Calculated properties

formula	symmetry	system	functional	volume per atom [Å³ per atom]
NbVRu$_3$Si$_2$	R3m	+1% biaxial strain parallel to (0001)	PBEsol	14
Rh$_5$RuAl$_6$	Cmmm	-	HSE06	13
In$_4$GeS$_3$	I4/mmm	-	MACE-MPA-0 (machine-learned potential)	23
Fe$_2$CoGe	F$\bar{4}$3m	-2% biaxial strain parallel to (110)	MACE-MPA-0 (machine-learned potential)	12